First-principles data

orthorhombic Al2AsB2P3 (space group Amm2) / DFT (PBEsol) / density 3.107 g/cm³ / mean distance to the nearest neighbour 2.124 Å / lattice constant a 3.527 Å / lattice constant b 7.001 Å / lattice constant c 10.54 Å / mean distance from the B site to its 4 nearest neighbours 2.071 Å
VCrCSi (space group R3m) / DFT (PBEsol) / density 5.504 g/cm³ / mean distance to the nearest neighbour 2.110 Å / lattice constant a 2.826 Å / lattice constant c 18.71 Å / mean distance from the V site to its 3 nearest neighbours 1.995 Å
trigonal As2Mg4S (space group P3m1), P3m1 order with 50% unlike pairs / DFT (PBEsol) / density 2.471 g/cm³ / mean distance to the nearest neighbour 2.463 Å
orthorhombic Cs2Au4CdS4 (cesium gold cadmium sulfide) (space group Ibam) / DFT (PBE) / density 6.704 g/cm³ / mean distance to the nearest neighbour 2.596 Å / lattice constant a 7.157 Å / lattice constant b 11.55 Å / lattice constant c 15.51 Å / mean distance from the Cs site to its 8 nearest neighbours 3.687 Å
rhombohedral GaScO3 (gallium scandium oxide) (space group R-3c) / DFT (PBEsol) / density 4.688 g/cm³ / mean distance to the nearest neighbour 1.865 Å / lattice constant a 5.259 Å / lattice constant c 14.44 Å / mean distance from the Ga site to its 3 nearest neighbours 1.806 Å
Co2NiIn3 (space group P-3m1) / DFT (PBE) / density 9.280 g/cm³ / mean distance to the nearest neighbour 2.714 Å / lattice constant a 4.446 Å / lattice constant c 5.446 Å / mean distance from the In site to its 8 nearest neighbours 2.723 Å
tetragonal barium metal (space group I4/mmm) / DFT (PBEsol) / density 3.893 g/cm³ / mean distance to the nearest neighbour 4.237 Å / lattice constant a 4.906 Å / lattice constant c 4.867 Å / shortest distance from Ba to another atom 4.237 Å; vs observed: Ba (Im-3m): density 3.65 g/cm³ (293 K)
cubic BiRb3 / DFT (PBEsol) / density 4.364 g/cm³ / mean distance to the nearest neighbour 3.860 Å / lattice constant a 8.914 Å / mean distance from the Rb site to its 8 nearest neighbours 3.860 Å; vs observed: density 4.27 g/cm³ (cubic, X-ray density), a = 8.98 Å (BiF3 type, phase stable above 503 K)